InMg5 (Amm2, no. 38) was studied in DFT (PBEsol), where its N(E) within ~0.2 eV of EF equals 0.422 states/eV per atom, its VRH shear modulus G equals 16.69 GPa, its aggregate Young's modulus Y (VRH) equals 43.96 GPa, its VRH Poisson's ratio equals 0.317, its longitudinal sound velocity vl (polycrystalline) equals 4.626 km/s and its transverse sound velocity vt of the polycrystalline aggregate equals 2.396 km/s.